Calculated properties

compound & space group & case & functional & remark & result & experimental value \\
\hline
ZrS$_2$ & - & sulfur-site chlorine in a sheet, 1 out of 24 & DFT-r2SCAN & doubtful & work function Φ 5.1 eV & - \\
Pd$_5$S & P$\bar{1}$ & - & DFT-r2SCAN & - & a-axis lattice constant 4.295 Å; lattice parameter b 4.988 Å; lattice constant c 5.357 Å; mass density 10.49 g/cm3; nearest-neighbor distance averaged over all atoms 2.447 Å; mean interatomic distance between sulfur and its 8 nearest neighbouring atoms 2.523 Å & - \\
Ti3AgS6 & P-31c & - & TM & - & density of states N(E) averaged over approximately E$_F$ ± 0.4 eV 0.461 states/eV per atom & - \\
(1 0 1) In$_4$Sn surface & P4/nbm & 9.2 Å thin film & DFT (LDA) & doubtful: it includes the strain energy of another functional's geometry & surface energy σ 0.5 J/m^2 & - \\
Ge$_6$Si$_5$C & Pm & - & DFT-PBEsol & - & density of states N(E) averaged over approximately E$_F$ ± 0.4 eV 0.085 states/eV per atom & - \\
PbCdSe2 & P63mc & - & PET-OMat-S (machine-learned potential) & - & elastic constant C$_{44}$ 3.37 GPa; isotropic Poisson ratio (VRH) 0.396; longitudinal sound velocity v$_l$ (polycrystalline) 2.497 km/s; transverse elastic wave velocity in the polycrystal 1.036 km/s; θ$_D$ from elastic constants 110.4 K & - \\
(11$\bar{2}$0) GaAl$_3$BAs$_5$ surface & R3m & 5.8 Å thin film & DFT-HSE06 & - & nearest-neighbor distance averaged over all atoms 2.291 Å; distance between the top and bottom atomic planes of the slab 4.584 Å; smallest interatomic separation 1.736 Å & - \\
(0 0 1) CeAgSi$_2$ surface & Cmcm & 4.1 Å thin film & DFT-HSE06 & doubtful & work function Φ 4.2 eV & - \\
Y4RuCu2Zn & R-3m & Co substituting for Cu, 1 in 8 & DFT-HSE06 & - & density of states N(E) averaged over approximately E$_F$ ± 0.4 eV 0.519 states/eV per atom & - \\
BaNb$_7$O$_9$ & P4/mmm & - & DFT-r2SCAN & - & a-axis lattice constant 4.201 Å; lattice constant c 12.44 Å & a = 4.195, c = 12.426 Å (X-ray diffraction) \\
(11$\bar{2}$0) BaTaRhO$_6$ surface & P312 & 10.5 Å thin film & DFT (LDA) & - & net spin moment 0.1 μB/atom & - \\
(0 0 1) SrMgSn surface & Pnma & 13.1 Å thin film & SevenNet-l3i5 (machine-learned potential) & - & surface energy σ 0.5 J/m^2 & - \\